* In-Ga-Zn oxide (amorphous, 4:2:3 metal atomic ratio), In atom (neighbours O at 2.09, 2.10, 2.11, 2.13 and 2.21 Å; nearest metal Zn at 2.97 Å; 5.12 Å from the defect) at an O vacancy holding one H (charge 0; as H on metal; the missing O was bonded to 1 In, 1 Ga and 2 Zn; nearest metals Zn at 1.8 Å, Ga at 1.9 Å, Zn at 2.1 Å, In at 2.6 Å and Zn at 3.3 Å): LAK on r2SCAN geometries (remark: a learned potential made the glass; it may ionize in a larger cell; this form is never the stable one in HSE06) net s spin on the atom (in its PAW sphere) 0.006 electrons, net p spin on the atom (in its PAW sphere) 0.001 electrons, net d spin on the atom (in its PAW sphere) 0.000 electrons
* hydroxylated anatase TiO₂(001) at a terminal OH coverage of 4.7 nm⁻², O atom (bonded to H and P; donating an H bond to O; O-P 1.53 Å) of intact adsorbed BuPO3H2, coverage 0.78 per nm²: r2SCAN+rVV10 (remark: the real surface's full reconstruction is left out) bond length O-H 1.07 Å, hydrogen-bond length from H to its acceptor (donated to O) 1.39 Å, height above the adsorbate-free surface's top heavy atom 2.1 Å
* bare Ru(0001), band of the C-C stretch of CH bonded to two C and Ru (the 3rd highest in wavenumber of 4 such; one mode per cell) at the reacting site after the step RuCp2 → C10H9Ru* + H* (RuCp2 dissociates at a C-H bond of a ring), 1.0 nm² cell: DFT (PBEsol) (remark: the product may have lower forms) mean length of the stretching bonds 1.433 Å
* bare rhodium (111) substrate, band of the symmetric C-H stretch of CH3 bonded to In (2 modes per cell) at the reacting site after the step InMe3 → InMe2* + Me*, 1.0 nm² cell: r2SCAN+rVV10 (remark: such values missed their lab check in r2SCAN+rVV10; the product may have lower forms) harmonic wavenumber (intensity-weighted mean) 3013 cm-1, anharmonic wavenumber (Morse estimate) 2883 cm-1, harmonic wavenumber with D in place of H 2155 cm-1
* gas-phase abstraction MoHCp(CO)3 + O → MoCp(CO)3 + OH: r2SCAN-D4//ωB97X-D3(BJ) (remark: the same calculation in ωB97M-V missed its lab check on transition metals' reaction enthalpies) reaction enthalpy at 298 K -153.9 kJ/mol
* the reaction Ir(MeCp)(chd)(g) + 6 HCOOH(g) → Ir(s) + C6H6(g) + 12 CO(g) + 21/2 H2(g), chd: 1,3-cyclohexadiene: RPBE//rev-vdW-DF2 (remark: this method missed its lab check, putting depositions too far uphill) electronic reaction energy 11.78 eV, reaction free energy with each gas at 1 bar (200 °C) -1.86 eV, reaction free energy with each gas at 1 bar (300 °C) -4.14 eV, reaction free energy with each gas at 1 bar (400 °C) -6.44 eV
* CdTe (F-43m) with Br replacing 6.25% of the Te atoms (9.0×10²⁰ cm⁻³), periodic array of neutral dopants, at the undoped r2SCAN+rVV10 lattice, no spin-orbit coupling: TASK on r2SCAN geometries (remark: the same calculation in HSE06 missed its lab check; the sampled k-points may miss some valleys) rise of the absorption edge (undoped host with as many electrons in jellium) 1.104 eV, optical effective mass (undoped host with as many electrons in jellium) 0.416 m_e, unscreened plasma energy (undoped host with as many electrons in jellium) 1.73 eV
* reaction Co(tmeda)Cl2* → Co(CH3N(CH3)CH2CHN(CH3)CH3)Cl2* + H* on Si-terminated CoSi2(111) precovered with 8.1 Cl per nm², 1.49 nm² cell, tmeda: tetramethylethylenediamine: r2SCAN+rVV10//rev-vdW-DF2 (remark: the same calculation in rev-vdW-DF2 missed its lab check on clean surfaces' barriers; the barrier may be far too high, as the path may not begin at the reactant's lowest pose; the surface itself rearranges; the clean surface was searched harder than the layer; it binds differently on the clean surface; the clean surface's value is doubtful) energy of the transition state less that on the clean surface, both relative to the gas 2.37 eV
* clean Si(001)-2×1, with its top two layers of Ge, band of the bend of GeH bonded to three Ge (2 modes per cell) at the reacting site after the step AsH3(g) → AsH2* + H* (at the two atoms of one dimer (bare Ge and bare Ge)), 2.4 nm² cell: DFT (PBEsol) (remark: not checked against measurements; the product may have lower forms; rough, from few k-points) infrared intensity (per cell, summed over both in-plane directions) 920 km/mol
* beta-Si₃N₄ (0001) (clean surface), Si atom (in Cl3Si; bonded to 3 Cl, and to Si of the surface) of the adsorbed product of the step SiCl3* → SiCl2* + Cl* (earlier: Si2Cl6 dissociates at its bond to SiCl3; SiCl3 = trichlorosilyl), coverage 0.67 per nm²: PBEsol ΔSCF on r2SCAN+rVV10 geometries (remark: not checked against measurements; the surface is metastable, as it has a lower form; the product may have lower forms) core-level Si 2p3/2 binding-energy shift (relative to Si bonded to 3 Cl and Si in gaseous Si2Cl6) -1.57 eV
* one sulfur atom on free-standing single-layer hexagonal BN containing a single boron vacancy: r2SCAN+rVV10 (remark: barely checked against measurements) binding energy (at its deepest site, against the free atom, positive if bound) 6.46 eV, energy relative to an adatom on the pristine sheet (at its deepest site) -5.71 eV
* amorphous In-Ga-Zn oxide (In:Ga:Zn = 4:1:1), In atom (neighbours O at 2.02, 2.03, 2.03 and 2.14 Å; nearest metal In at 3.35 Å; 3.93 Å from the defect) at an O vacancy holding one H (charge 0; as H on metal; the missing O was bonded to 3 In; nearest metals Ga at 2.0 Å, In at 2.3 Å, In at 2.3 Å, In at 2.6 Å and In at 3.7 Å): r2SCAN meta-GGA (remark: not checked against measurements; a learned potential made the glass; the structure isn't a minimum in HSE06; it may ionize in a larger cell; this method's Ga and In couplings were 30 to 70% too small in two measured radicals; the isotropic part lacks core polarization; this form is never the stable one in HSE06) isotropic ¹¹⁵In hyperfine coupling 111 MHz, principal ¹¹⁵In hyperfine value (smallest in size) 106 MHz, principal ¹¹⁵In hyperfine value (middle in size) 106 MHz, principal ¹¹⁵In hyperfine value (largest in size) 122 MHz
* Si–N bond rupture upon HF attack on the silicon nitride model compound SiF₃-N(SiH₃)₂ in aqueous media, 1 further explicit water, etchant at 1 mol/L, associative path: DLPNO-CCSD(T)/CBS//B3LYP-D4 plus ωB97M-V/SMD solvation (remark: this method missed its lab check; the change with temperature is unreliable; ωB97M-V's Si-N barriers are far below those from measured etch rates) log10 of the Eyring rate per bond in s⁻¹ (80 °C, 1 mol/L of etchant) 0.8
* In_Al defect near the interface between amorphous Al₂O₃ and the amorphous InGa₃Zn₂O₈ beneath it, 0.1 Å into the amorphous InGa3Zn2O8 from interface 1, at a site bonded to 5 O: TASK (remark: one site in one model; shallow levels aren't counted) stable charge across the gap of amorphous InGa3Zn2O8 0.00 e
* an N dangling bond (backed by three Ga) near the interface of SiO2 on the polar faces of Al0.25Ga0.75N, 0.9 Å into the Al0.25Ga0.75N from interface 2, the N face, (000-1), of Al0.25Ga0.75N against SiO2, total charge 0, reaction: N-H + H′2 → N-H′ + HH′: r2SCAN+rVV10 (remark: one path at one site in one model; not checked against measurements) energy of the initial state relative to the neutral passivated site alone and H2 in the gas -0.13 eV, energy of the transition state relative to the neutral passivated site alone and H2 in the gas 2.34 eV, energy of the final state relative to the neutral passivated site alone and H2 in the gas -0.13 eV
* initially bare InP(110), after adsorbing 0.7 O per nm², reaction O(g) → O(surface), 1.47 nm² cell: RPBE//r2SCAN+rVV10 (remark: r2SCAN+rVV10 missed its lab check on metals; this coverage is unstable against its neighbours, or a lower structure was missed) mean reaction energy (from zero up to this coverage) -4.46 eV
* MoN (molybdenum mononitride) (Pnma), C hopping between interstitial positions, at rest C takes a site of N and pushes that atom out, in the slowest direction, along [100]: r2SCAN + harmonic transition-state theory (remark: not checked against measurements; a lower path may have been missed; most of the impurity would be trapped at vacancies, so a measured diffusivity would be lower; reaching this path from the most stable site may cost more) log10 of the diffusivity in m²/s (100 °C) -56.2, log10 of the diffusivity in m²/s (400 °C) -33.9, log10 of the diffusivity in m²/s (800 °C) -23.6, activation energy of diffusion (Arrhenius slope at 400 °C) 3.70 eV, log10 of the diffusion prefactor D0 in m²/s (400 °C) -6.2
* monoclinic HfO2 (P21/c), C on O's site next to Mg on Hf's site, charge +1, spin 1/2, on the O site with 3 Hf at a mean 2.08 Å, about C1 symmetry, nucleus: O with 1 C at 1.41 Å, 2 Hf at 2.22 to 2.42 Å and 1 Mg at 2.34 Å, 1.41 Å from the atom with the most spin: PBEsol on HSE06 geometries isotropic ¹⁷O hyperfine coupling a -11.2 MHz, axial ¹⁷O hyperfine coupling b (A∥ = a + 2b) -20.0 MHz, quadrupole coupling eQVzz/h of ¹⁷O -7.24 MHz, net spin on the atom (in its Voronoi cell) 0.119 electrons
* 4H-SiC (P63mc), O on C's site next to a vacancy of C, on the hexagonal site of C and the quasi-cubic site of C, net spin 0 μB at charge +2 and 1 μB at charge +1: DD-r2SCAN transition level above valence band (+2/+1) 1.36 eV, transition level below conduction band (+2/+1) 2.15 eV
* heavily tellurium-doped 4H-SiC (P6_3mc) with 0.781% carbon-site substitution (3.8×10²⁰ cm⁻³), periodic array of neutral dopants, site beside 4 Si (hexagonal), at the undoped r2SCAN lattice, site symmetry m, no spin-orbit coupling: r2SCAN meta-GGA (remark: not checked against measurements; another form is close in energy, and other methods may prefer it) shift on doping of the lowest level into which the valence band edge splits -0.082 eV, spectral weight of the lowest level into which the valence band edge splits 27 %, shift on doping of the second-lowest level into which the valence band edge splits 0.048 eV, spectral weight of the second-lowest level into which the valence band edge splits 41 %, shift on doping of the third-lowest level into which the valence band edge splits 0.251 eV, spectral weight of the third-lowest level into which the valence band edge splits 16 %
* amorphous In-Zn oxide (In:Zn = 1:2), Zn atom (bonded to 4 O; to 3 O without the defect; 4.00 Å from the defect) at an O vacancy (charge +2; the missing O was bonded to 2 In and 2 Zn; nearest metals In at 2.4 Å, Zn at 2.5 Å, Zn at 2.7 Å, In at 2.8 Å and Zn at 2.9 Å): r2SCAN meta-GGA (remark: such values missed their lab check; a learned potential made the glass; includes a lasting rearrangement of the glass; the sign means little, as η is near 1) quadrupole coupling C_Q of ⁶⁷Zn 25.4 MHz, field-gradient asymmetry η 0.94
* SiO2 on Si(111) (model 2), O atom (bonded to 2 Si at 1.60 to 1.61 Å with an angle of 162°; 4.4 Å from the defect's centre; 1.8 Å into the amorphous SiO2 from the interface) at a Si dangling bond (backed by three Si, a centre of the Pb family) (charge +1; 1.5 Å into the Si from the interface) in a stack: r2SCAN ΔSCF on HSE06 geometries (remark: atoms' shifts narrowly missed their lab check; one small model of the interface) core-level O 1s binding-energy shift (relative to the mean line inside the amorphous SiO2 without the defect) -0.13 eV
* Ge(100)-(2×1), with one OH and one H on each dimer, and every OH on the same side of the row, Si atom (in Cl2HSi; bonded to H and 2 Cl, and to O of the surface) of reacted SiH2Cl2 (split into Cl2H2OSi (with OH from the slab, with no bond to the surface) and H (on Ge)), coverage 0.78 per nm²: PBEsol ΔSCF on r2SCAN+rVV10 geometries (remark: not checked against measurements; other products may be lower) core-level Si 2p3/2 binding-energy shift (relative to Si bonded to 2 H and 2 Cl in gaseous SiH2Cl2) -1.27 eV
* a free-standing (110) film of 6 cation layers cut from rutile (P42/mnm) TiO2, 2×1 cell, bare, doped with 1 Zn for Ti and 1 O vacancy per 38 Å² cell, dopants in the outermost cation layer: one-shot HSE06 on r2SCAN+rVV10 orbitals and geometries (remark: not checked against measurements; one-shot gaps come out too wide in this compound; the k-mesh can miss a band edge) electron affinity (face near the dopants) 4.02 eV, electron affinity (far face) 4.40 eV, calculated band gap (counting any surface states) 3.71 eV